Simulation summary

compound; theory; remark; energy change on adsorbing an isolated atom on the surface (negative if bound) [eV]
isolated Mo adatom on Cu(111) with 25% Ru in the top layer; PBEsol; "the same calculation in r2SCAN+rVV10 missed its lab check on metal adatoms; the adatom is metastable, as it's lower once it enters or rearranges the surface; the added element's arrangement is assumed"; -4.677
isolated Ru adatom on a pseudomorphic Pd monolayer on W(110); RPBE; "the same calculation in r2SCAN+rVV10 missed its lab check on metal adatoms; the added element's arrangement is assumed"; -2.878
a single Si adatom on bare Si(100), with buckled dimers (p(2×2)); HSE06+D3(BJ)//r2SCAN+rVV10; "not checked against measurements; D3's coefficients switch near this geometry"; -4.188
individual Ni adatom on the bare Ta-terminated (0001) face of θ-phase TaN; RPBE; the same calculation in r2SCAN+rVV10 missed its lab check on metal adatoms; -4.559